Simulation summary

oxygen vacancy with incorporated hydrogen near the interface between amorphous HfO2 and the amorphous Al2O3 beneath it, at a depth of 0.1 Å in amorphous Al2O3 from interface 1 by r2SCAN meta-GGA (remark: one site in one model; a lower structure may be missing; the passivant doesn't stay bonded at the defect; its depth differs with its charge; not checked against measurements) → binding energy relative to interstitial H 4.6 Å into amorphous Al2O3, bound positive, Fermi level at the amorphous HfO2 valence band edge 0.49 eV